Computed values

LAK on r2SCAN geometries gives an O atom (bonded to 3 In; 3.06 Å from the defect) at an O vacancy holding one H (charge -1; as H on metal; the missing O was bonded to 3 In; nearest metals In at 1.7 Å, In at 1.9 Å, In at 2.2 Å, In at 3.3 Å and In at 3.7 Å) in In-Zn-O in the amorphous phase (In:Zn at. ratio 2:1) (remark: such values missed their lab check; a learned potential made the glass; it may ionize in a larger cell; metals trap two of the electrons, and in HSE06 such forms are almost never as stable as charge +1) a quadrupole coupling C_Q of ¹⁷O of -3.82 MHz.
LAK on r2SCAN geometries gives an O atom (bonded to 3 Ga; 2.83 Å from the defect) at an O vacancy holding one H (charge +1; as H on metal; the missing O was bonded to 2 In and 2 Ga; nearest metals Ga at 1.9 Å, In at 2.1 Å, In at 2.3 Å, Ga at 2.5 Å and Ga at 3.7 Å) in amorphous In-Ga oxide (In:Ga = 1:2) (remark: such values missed their lab check; a learned potential made the glass; the structure isn't a minimum in HSE06) a quadrupole coupling C_Q of ¹⁷O of 4.06 MHz.
DFT (r2SCAN) predicts that an O atom (bonded to 1 In and 3 Zn; to 1 In, 1 Ga and 2 Zn without the defect; 3.96 Å from the defect) at an O vacancy (charge +2; the missing O was bonded to 1 Ga and 2 Zn; nearest metals Zn at 2.3 Å, Zn at 2.4 Å, Zn at 2.9 Å, Ga at 3.0 Å and Ga at 3.1 Å) in amorphous In-Ga-Zn-O (In:Ga:Zn = 1:3:6) (remark: such values missed their lab check; a learned potential made the glass; includes a lasting rearrangement of the glass) has a quadrupole coupling C_Q of ¹⁷O of 1.02 MHz and a field-gradient asymmetry η of 0.77.
r2SCAN with semicore states gives an O atom (bonded to 3 In and 1 Ga at 1.88 to 2.49 Å) in amorphous In-Ga-Zn-O (In:Ga:Zn = 5:1:3) (melt-quench model no. 5, without defects) (remark: such values missed their lab check; a learned potential made the glass) a quadrupole coupling C_Q of ¹⁷O of 2.54 MHz.
r2SCAN with semicore states predicts that an O atom (bonded to 3 In at 2.08 to 2.21 Å) in amorphous In-Ga-Zn oxide (In:Ga:Zn = 3:2:1) (defect-free, quenched sample 4) (remark: such values missed their lab check; a learned potential made the glass) has a quadrupole coupling C_Q of ¹⁷O of 5.47 MHz.
LAK on r2SCAN geometries predicts that an O atom (bonded to 3 In and 1 Zn at 2.10 to 2.26 Å) in amorphous In-Ga-Zn oxide (In:Ga:Zn = 2:1:3) (defect-free, quenched sample 5) (remark: such values missed their lab check; a learned potential made the glass) has a quadrupole coupling C_Q of ¹⁷O of 2.42 MHz.
LAK on r2SCAN geometries gives an O atom (bonded to 2 In and 2 Ga; 3.03 Å from the defect) at interstitial H (charge +1; as a hydroxyl; nearest metals Ga at 2.4 Å, Ga at 2.7 Å, Ga at 2.7 Å, Ga at 3.4 Å and In at 3.5 Å) in amorphous In-Ga-Zn-O (In:Ga:Zn = 2:3:1) (remark: such values missed their lab check; a learned potential made the glass) a quadrupole coupling C_Q of ¹⁷O of -3.63 MHz.
r2SCAN with semicore states predicts that an O atom (bonded to 3 Ga at 1.84 to 1.94 Å) (the 3rd highest in coupling of 3 such) in amorphous Ga2O3 (defect-free, quenched sample 5) (remark: such values missed their lab check; a learned potential made the glass) has a quadrupole coupling C_Q of ¹⁷O of -4.81 MHz.
LAK on r2SCAN geometries gives an O atom (bonded to 1 Ga and 2 Zn; 3.27 Å from the defect) at an O vacancy holding one H (charge -1; as H on metal; the missing O was bonded to 1 Ga and 2 Zn; nearest metals Zn at 1.4 Å, Ga at 1.6 Å, Zn at 2.3 Å, Zn at 3.2 Å and Zn at 3.3 Å) in Ga-Zn-O in the amorphous phase (Ga:Zn at. ratio 1:2) (remark: such values missed their lab check; a learned potential made the glass; metals trap two of the electrons, and in HSE06 such forms are almost never as stable as charge +1) a quadrupole coupling C_Q of ¹⁷O of 2.64 MHz.
DFT (r2SCAN) predicts that an O atom (bonded to 1 In and 2 Ga; 2.80 Å from the defect) at two interstitial H from a split H2 (charge 0; as one H on metal and a hydroxyl; the metals nearest to either H are Zn at 1.9 Å, In at 1.9 Å, Ga at 2.4 Å, In at 2.5 Å and Zn at 3.2 Å) in low-density amorphous InGaZnO<sub>4</sub> (4.75 g/cm³) (remark: such values missed their lab check; a learned potential made the glass) has a quadrupole coupling C_Q of ¹⁷O of 4.94 MHz and a field-gradient asymmetry η of 0.67.
DFT (r2SCAN) gives an O atom (bonded to 2 Ga and 1 Zn; 3.24 Å from the defect) at an O vacancy (charge +2; the missing O was bonded to 2 Ga and 1 Zn; nearest metals Ga at 1.9 Å, Ga at 2.2 Å, Zn at 2.5 Å, Ga at 3.4 Å and Ga at 3.5 Å) in Ga-Zn-O in the amorphous phase (Ga:Zn at. ratio 2:1) (remark: such values missed their lab check; a learned potential made the glass) a quadrupole coupling C_Q of ¹⁷O of 5.03 MHz and a field-gradient asymmetry η of 0.55.
DFT (r2SCAN) gives an O atom (bonded to 4 In; to 3 In without the defect; 2.78 Å from the defect) at an O vacancy (charge +2; the missing O was bonded to 4 In; nearest metals In at 2.4 Å, In at 2.4 Å, In at 2.6 Å, In at 2.7 Å and In at 3.6 Å) in In-Zn-O in the amorphous phase (In:Zn at. ratio 5:1) (remark: such values missed their lab check; a learned potential made the glass; the sign means little, as η is near 1) a quadrupole coupling C_Q of ¹⁷O of -4.13 MHz and a field-gradient asymmetry η of 0.90.
DFT (r2SCAN) gives an O atom (bonded to 3 In and 1 Zn; 2.70 Å from the defect) at interstitial H (charge +1; as a hydroxyl; nearest metals In at 2.6 Å, Ga at 2.7 Å, In at 2.7 Å, In at 2.8 Å and In at 2.8 Å) in amorphous In-Ga-Zn oxide (In:Ga:Zn = 3:1:1) (remark: such values missed their lab check; a learned potential made the glass) a quadrupole coupling C_Q of ¹⁷O of -2.80 MHz and a field-gradient asymmetry η of 0.53.
HSE06 on r2SCAN geometries gives an O atom (bonded to 2 Ga and 2 Zn; 3.81 Å from the defect) at interstitial H (charge -1; as a hydroxyl; nearest metals Zn at 2.3 Å, Zn at 2.4 Å, Ga at 2.6 Å, Zn at 2.8 Å and Ga at 3.1 Å) in amorphous In-Ga-Zn-O (In:Ga:Zn = 1:2:1) (remark: such values missed their lab check; a learned potential made the glass; metals trap two of the electrons, and in HSE06 such forms are almost never as stable as charge +1; the sign means little, as η is near 1) a quadrupole coupling C_Q of ¹⁷O of 2.25 MHz.
HSE06 on r2SCAN geometries gives an O atom (bonded to 1 In, 1 Ga and 1 Zn; 3.39 Å from the defect) at an O vacancy (charge +2; the missing O was bonded to 3 Ga; nearest metals Ga at 1.7 Å, Ga at 2.3 Å, Ga at 2.3 Å, Ga at 3.4 Å and Ga at 3.6 Å) in amorphous In-Ga-Zn oxide (In:Ga:Zn = 1:4:1) (remark: such values missed their lab check; a learned potential made the glass) a quadrupole coupling C_Q of ¹⁷O of 5.10 MHz.
HSE06 on r2SCAN geometries predicts that an O atom (bonded to 3 In; to 4 In without the defect; 2.57 Å from the defect) at two interstitial H from a split H2 (charge 0; as one H on metal and a hydroxyl; the metals nearest to either H are In at 1.9 Å, In at 2.1 Å, In at 2.6 Å, In at 2.6 Å and In at 3.1 Å) in glassy In<sub>2</sub>O<sub>3</sub> (remark: such values missed their lab check; a learned potential made the glass; includes a lasting rearrangement of the glass) has a quadrupole coupling C_Q of ¹⁷O of 3.61 MHz.